TaMoC2 (space group P4/mmm, tetragonal) by PBEsol => stiffness matrix element C13 136.1 GPa, stiffness matrix element C33 738.5 GPa, stiffness matrix element C44 166.6 GPa, ν_VRH 0.247, polycrystalline longitudinal elastic wave velocity vl 7.327 km s⁻¹, polycrystalline transverse sound velocity 4.247 km s⁻¹
ReSeTe, 2D sheet by PBE (remark: doubtful) => workfunction 3.53 eV
TiVO4 (space group P21/c, monoclinic) by PBEsol => mean density of states in a window of roughly ±0.4 eV centred on EF 0.449 states/eV per atom, spin polarization ratio near the Fermi energy 77.11 %, max. atomic spin moment ms 0.907 μB
LiCaAgAl (space group F-43m) by PET-OMAD-S (machine-learned potential) => lowest ω_opt(Γ) (< 0 if imaginary) 109.0 cm^-1